With GGA-PBEsol, we obtain for a neutral Cu-on-Al antisite in Pt3CuAl2 (space group P4/mmm) (24-atom cell) a DOS near EF (about ±0.4 eV) of 0.276 states/eV per atom. Calculations on a neutral C interstitial in Ba2SrAg6 (space group P-31m) (27-atom cell) with optPBE-vdW yield a DOS near EF (about ±0.4 eV) of 0.427 states/eV per atom. With MS1, we obtain for a neutral Al vacancy in CrPt2Al (space group P4/mmm) (32-atom cell) a DOS near EF (about ±0.4 eV) of 0.504 states/eV per atom, a spin polarisation in the vicinity of the Fermi level of 38.20 %, a total magnetization of the cell of 30.15 μB and a largest atomic spin magnetic moment of 3.417 μB. Calculations on the neutral point defect V_Au in Ni2AuGa (space group P4/mmm) (supercell of 32 atoms) with r²SCAN+rVV10 yield a DOS near EF (about ±0.4 eV) of 0.717 states/eV per atom. Calculations on a neutral Sn interstitial in SnGe5 (space group P-3m1) (36-atom cell) with GGA-PBEsol (remark: doubtful: the cell, or its vacuum, may be too small for this result) yield a DOS near EF (about ±0.4 eV) of 0.210 states/eV per atom. Calculations on tetragonal CsO2 with r²SCAN yield a DOS near EF (about ±0.4 eV) of 1.497 states/eV per atom. With GGA-PBEsol, we obtain for La4Pd4ZnSn3 (space group Pm) a DOS near EF (about ±0.4 eV) of 0.626 states/eV per atom, a modulus of rigidity (Hill average) of 25.32 GPa, a Young's modulus (Voigt–Reuss–Hill average) of 69.10 GPa, a largest normal-mode wavenumber at the simulation cell's Brillouin-zone center of 176.8 cm-1, a mixing enthalpy with respect to Pnma LaPdZn and Pnma LaPdSn of 10.38 meV/atom and a Poisson's ratio νH in the Hill approximation of 0.364. With HSE, we obtain for the point defect Pb_Si (9-fold site) in BaRh6Si4 (space group P-6m2) (on 1 of 12 sublattice sites) a DOS near EF (about ±0.4 eV) of 0.263 states/eV per atom. Calculations on the point defect S_N (next to 3 Hf and 3 Zr) in Hf3Zr4TiN8 (space group R-3m) (on 1 of 16 sublattice sites) with r²SCAN yield a DOS near EF (about ±0.4 eV) of 0.342 states/eV per atom. With r²SCAN+rVV10, we obtain for the point defect Ni_Cu (next to 6 Al and 6 Cu) in Ag2Cu2Al3 (space group R3m) (on 1 of 8 sublattice sites) a DOS near EF (about ±0.4 eV) of 0.280 states/eV per atom. Calculations on the neutral point defect Co_Pt in Ca2CoPtN (space group P4/mmm) (supercell of 30 atoms) with r²SCAN+rVV10 (remark: doubtful: the cells may be in different spin or electronic states, so their differences needn't come from the stated change) yield a DOS near EF (about ±0.4 eV) of 0.359 states/eV per atom. With TM, we obtain for the point defect Lu_Pd in delafossite PdCoO2 (space group R-3m) (on 1 of 7 sublattice sites) a DOS near EF (about ±0.4 eV) of 0.231 states/eV per atom.